Simulation summary

ordered InSb0.75As0.25 (space group P-43m); DFT (LDA); cell volume per atom 32.2 Å3/atom